| formula | space group | functional | Js [T] | spin polarization ratio at the Fermi level [%] |
|---|---|---|---|---|
| trigonal GdYMn2Cl2 | P3m1 | r2SCAN+rVV10 | 0.58 | -2 |